Simulation summary

crystal	symmetry	method	result
ordered Hf0.5Ti0.5O2	P2_12_12	Boltzmann equation in r²SCAN	wave-like tunneling fraction of the lattice thermal conductivity at 300 K from the Boltzmann transport equation with r2SCAN 11.11 %; ratio of κ_L in the most conductive direction to that in the least conductive at 300 K (Boltzmann transport, r²SCAN) 1.86; lowest directional κ_L at 300 K (r2SCAN) 3.39 W/(m·K); mean relative phonon linewidth at 300 K (BTE, r2SCAN) 3.35 %; Tr(κ_L)/3 at 300 K from DFT (r2SCAN) and the Boltzmann transport equation 4.89 W/(m·K)
Ba3Rh(CN)3	P6_3/m	Boltzmann equation in r²SCAN	wave-like tunneling fraction of the lattice thermal conductivity at 300 K from the Boltzmann transport equation with r2SCAN 10.48 %; ratio of κ_L in the most conductive direction to that in the least conductive at 300 K (Boltzmann transport, r²SCAN) 1.75; lowest principal lattice thermal conductivity at 300 K from the phonon Boltzmann equation with r2SCAN force constants 1.48 W/(m·K); mean relative phonon linewidth at 300 K (BTE, r2SCAN) 5.32 %; Tr(κ_L)/3 at 300 K from DFT (r2SCAN) and the Boltzmann transport equation 1.85 W/(m·K)